Computed values

formula; symmetry; theory; mean Bader charge on indium atoms [e]; mean Bader charge on tellurium atoms [e]
rhombohedral InTe; R3m; r²SCAN+rVV10; 0.57; -0.57